Compound, System, Theory, Remark, Result
AlCl on the (0001) surface of ruthenium, -, RPBE//rev-vdW-DF2, the same calculation in rev-vdW-DF2 missed its lab check, "E_ads (negative if bound) -2.63 eV; formation energy, ΔE_form, using solid Al, HCl gas and H2 gas as references -2.29 eV"
"NH3 adsorbed on TiN(111), with a full layer of O in the places of the next N, and H on one O in three", "coverage 1.08 per nm², intact", rev-vdW-DF2, not checked against measurements; an idealized termination, adsorption energy E_ads (negative = exothermic) -0.69 eV
OH on hydroxylated α-cristobalite SiO2(101) with 4.9 Q3 silanols per nm², "coverage 0.61 per nm², intact", rev-vdW-DF2//r²SCAN+rVV10, the same calculation in r2SCAN+rVV10 missed its lab check, adsorption energy E_ads (negative = exothermic) -0.58 eV
HN(CH3)2 on the (110) surface of molybdenum, -, r²SCAN+rVV10//rev-vdW-DF2, the same calculation in rev-vdW-DF2 missed its lab check, "E_ads (negative if bound) -1.44 eV; reaction energy to form it from the gases CH4, NH3 and H2 0.67 eV"
"TiCl4 adsorbed on AlN(10-10), with one F on each top Al and one H on each top N", "coverage 1.08 per nm², intact", r²SCAN+rVV10, not checked against measurements, adsorption energy E_ads (negative = exothermic) -0.87 eV
SiMe4 adsorbed on amorphous Si3N4 with 4.3 NH2 and 4.3 NH per nm², "coverage 0.86 per nm², intact", HSE06-D3//r²SCAN+rVV10, "not checked against measurements; one small patch, and a learned potential made the glass; the surface is metastable, as it has a lower form", adsorption energy E_ads (negative = exothermic) -0.57 eV
"Ta(NMe2)5 adsorbed on fluorinated monoclinic HfO2(-111), with 18.3 F per nm²", "coverage 0.76 per nm², intact", r²SCAN+rVV10 in VASP, "not checked against measurements; the surface is metastable, as it has a lower form; a bond of the surface opens", adsorption energy E_ads (negative = exothermic) -1.94 eV
"RhCl(CO)2* on NH-precovered Rh(111), 6.0 NH nm⁻²", 1.01 nm² cell, rev-vdW-DF2, "this method missed its lab check on clean surfaces; the layer rearranges into a higher form than its reference, and a lower one may exist", E_ads (negative if bound) -3.15 eV; adsorption energy relative to that on the clean surface (positive = destabilized) 0.43 eV
"CO adsorbed on hydroxylated α-Al2O3(0001), with 15.3 bridging OH per nm²", "coverage 0.73 per nm², intact", RPA@PBEsol//r²SCAN+rVV10, not checked against measurements, adsorption energy E_ads (negative = exothermic) -0.09 eV
"Sn(NMe2)4 adsorbed on fluorinated wurtzite ZnO(10-10), with 11.9 F per nm²", "coverage 0.75 per nm², intact", RPBE-D3//r²SCAN+rVV10, "not checked against measurements; the surface is metastable, as it has a lower form; a bond of the surface opens", adsorption energy E_ads (negative = exothermic) -2.26 eV
"CoCp(CO)2 adsorbed on Ge(100)-(2×1), with one Cl on each dimer atom", "coverage 0.78 per nm², intact", rev-vdW-DF2//r²SCAN+rVV10, not checked against measurements, adsorption energy E_ads (negative = exothermic) -0.42 eV
ClF3 on a Si(100)-(2×1) slab whose dimer atoms each carry one F, "coverage 0.85 per nm², intact", RPBE-D3//r²SCAN+rVV10, "not checked against measurements; at best metastable, as a reacted form is lower in r2SCAN+rVV10", adsorption energy E_ads (negative = exothermic) -0.29 eV
H2O on the (111) surface of nickel, -, RPBE//rev-vdW-DF2, the same calculation in rev-vdW-DF2 missed its lab check, E_ads (negative if bound) -0.05 eV
C2H2 adsorbed on Si-terminated tetragonal MoSi2(112), -, RPBE//rev-vdW-DF2, the same calculation in rev-vdW-DF2 missed its lab check, E_ads (negative if bound) -1.64 eV; ΔE_form (ref. CH4(g) and H2(g)) 2.89 eV
NH2 adsorption complex on Si0.5Ge0.5(100)-(2x1) at an chlorine coverage of one atom per dimer atom, "coverage 0.82 per nm², intact", RPBE-D3//r²SCAN+rVV10, "not checked against measurements; distant slab atoms move, so it may depend on the cell's size; one random arrangement of the alloy; at best metastable, as a reacted form is lower in r2SCAN+rVV10; a bond of the surface opens", adsorption energy E_ads (negative = exothermic) -1.87 eV
CH3 adsorbed on Al-terminated RuAl(100) precovered with 5.6 CH3 per nm², 1.07 nm² cell, RPBE//rev-vdW-DF2, "the same calculation in rev-vdW-DF2 missed its lab check on clean surfaces; the layer rearranges into a higher form than its reference, and a lower one may exist", E_ads (negative if bound) -1.35 eV; adsorption energy relative to that on the clean surface (positive = destabilized) 0.69 eV